First-principles data

* self-trapped holes (a peroxide at charge +2) in amorphous InGaZnO4 (cooled at 3 K/ps): DFT-HSE06 (remark: a learned potential made the glass; not checked against measurements, and a related check on crystals missed) s.d. across sites at the valence band maximum of the transition energy level ε(+2/0), with the VBM as the energy zero 0.11 eV